Boltzmann equation in r2SCAN+rVV10 run on GeTeS (P2_1/c, No. 14) finished: off-diagonal share of the lattice thermal conductivity at room temperature from r2SCAN Boltzmann transport = 2.66 %, anisotropy factor κ_lat(max)/κ_lat(min) at room temperature from the BTE with the r2SCAN meta-GGA = 2.54, lowest principal lattice thermal conductivity at room temperature from the phonon Boltzmann equation with r2SCAN force constants = 1.24 W/m·K, mean ratio of phonon line width to phonon frequency at room temperature (DFT-BTE, r2SCAN) = 1.10 %, direction-averaged lattice thermal conductivity κL at room temperature from dispersion-corrected r2SCAN = 2.12 W/m·K
Boltzmann equation in r2SCAN run on CoPt3O6 (Cmmm) finished: off-diagonal share of the lattice thermal conductivity at room temperature from r2SCAN Boltzmann transport = 0.73 %, mean fractional phonon linewidth ⟨Γ/ω⟩ at room temperature from r²SCAN = 1.0 %
Boltzmann equation in r2SCAN+rVV10 run on zincblende InAs (F-43m, No. 216) finished: off-diagonal share of the lattice thermal conductivity at room temperature from r2SCAN Boltzmann transport = 0.85 %, anisotropy factor κ_lat(max)/κ_lat(min) at room temperature from the BTE with the r2SCAN meta-GGA = 1.00, lowest principal lattice thermal conductivity at room temperature from the phonon Boltzmann equation with r2SCAN force constants = 26.81 W/m·K, mean ratio of phonon line width to phonon frequency at room temperature (DFT-BTE, r2SCAN) = 0.96 %, direction-averaged lattice thermal conductivity κL at room temperature from dispersion-corrected r2SCAN = 26.8 W/m·K [experiment: thermal conductivity = 0.273 W/(cm K) (300 K, lattice part)]
Boltzmann equation in r2SCAN+rVV10 run on MgBeSn2P4 (I-4) finished: off-diagonal share of the lattice thermal conductivity at room temperature from r2SCAN Boltzmann transport = 0.00 %, anisotropy factor κ_lat(max)/κ_lat(min) at room temperature from the BTE with the r2SCAN meta-GGA = 1.05, lowest principal lattice thermal conductivity at room temperature from the phonon Boltzmann equation with r2SCAN force constants = 19.65 W/m·K, mean ratio of phonon line width to phonon frequency at room temperature (DFT-BTE, r2SCAN) = 0.50 %, average lattice thermal conductivity at room temperature from the Boltzmann transport equation with r2SCAN = 20.31 W/m·K
Boltzmann equation in r2SCAN run on FeSi-type RuGe finished: off-diagonal share of the lattice thermal conductivity at room temperature from r2SCAN Boltzmann transport = 1.71 %, anisotropy factor κ_lat(max)/κ_lat(min) at room temperature from the BTE with the r2SCAN meta-GGA = 1.00, lowest principal lattice thermal conductivity at room temperature from the phonon Boltzmann equation with r2SCAN force constants = 8.93 W/m·K, mean ratio of phonon line width to phonon frequency at room temperature (DFT-BTE, r2SCAN) = 0.71 %, average lattice thermal conductivity at room temperature from the Boltzmann transport equation with r2SCAN = 8.93 W/m·K, average lattice thermal conductivity at room temperature for a grain size of 50 nm (r2SCAN) = 5 W/m·K
Boltzmann equation in r2SCAN+rVV10 run on Bi2Te3 (R-3m, No. 166) (remark: relaxed again to a volume 8% larger than its try's) finished: off-diagonal share of the lattice thermal conductivity at room temperature from r2SCAN Boltzmann transport = 5.02 %, anisotropy factor κ_lat(max)/κ_lat(min) at room temperature from the BTE with the r2SCAN meta-GGA = 2.96, lowest principal lattice thermal conductivity at room temperature from the phonon Boltzmann equation with r2SCAN force constants = 0.75 W/m·K, mean ratio of phonon line width to phonon frequency at room temperature (DFT-BTE, r2SCAN) = 2.10 %, average lattice thermal conductivity at room temperature from the Boltzmann transport equation with r2SCAN = 1.72 W/m·K [experiment: thermal conductivity = 2 W/(m K) (300 K)]
Boltzmann equation in r2SCAN+rVV10 run on Cs2P2S6 (Immm, No. 71) finished: off-diagonal share of the lattice thermal conductivity at room temperature from r2SCAN Boltzmann transport = 10.87 %, anisotropy factor κ_lat(max)/κ_lat(min) at room temperature from the BTE with the r2SCAN meta-GGA = 2.11, lowest principal lattice thermal conductivity at room temperature from the phonon Boltzmann equation with r2SCAN force constants = 0.51 W/m·K, mean ratio of phonon line width to phonon frequency at room temperature (DFT-BTE, r2SCAN) = 4.27 %, average lattice thermal conductivity at room temperature from the Boltzmann transport equation with r2SCAN = 0.78 W/m·K
Boltzmann equation in r2SCAN run on SrSc2S4 (Pnma, No. 62) finished: off-diagonal share of the lattice thermal conductivity at room temperature from r2SCAN Boltzmann transport = 8.67 %, anisotropy factor κ_lat(max)/κ_lat(min) at room temperature from the BTE with the r2SCAN meta-GGA = 2.18, lowest principal lattice thermal conductivity at room temperature from the phonon Boltzmann equation with r2SCAN force constants = 2.71 W/m·K, mean ratio of phonon line width to phonon frequency at room temperature (DFT-BTE, r2SCAN) = 1.40 %, avg. lattice thermal conductivity (LTC) at room temperature with the r2SCAN meta-GGA = 3.8 W/m·K